First-principles data

[r²SCAN with a full core hole] amorphous InGaZnO₄ cooled from the melt at 3 K/ps, O atom (neighbours Ga at 1.88 Å (which has 4 O), Ga at 1.92 Å (3 O), Zn at 1.98 Å (4 O), Zn at 2.19 Å (4 O); 2.12 Å from the defect) at an O vacancy (charge 0; the missing O was bonded to 1 In, 1 Ga and 1 Zn; nearest metals Ga at 1.5 Å, Zn at 1.8 Å, In at 1.8 Å, In at 3.4 Å and Zn at 3.4 Å), smeared by 1 eV, energy axis anchored to the peak position measured for ZnO (remark: such values missed their lab check; a learned potential made the glass): onset energy of the oxygen K-edge NEXAFS spectrum at the 0.25 Mb level = 532.28 eV, center of gravity of the O K-edge absorption from 528 to 548 eV = 538.55 eV, position of the 1st of 3 absorption peaks at the O K edge = 535.2 eV, hν at the 2nd of 3 O K-edge absorption maxima = 537.6 eV, O K-edge absorption peak energy (3rd of 3 peaks) = 540.2 eV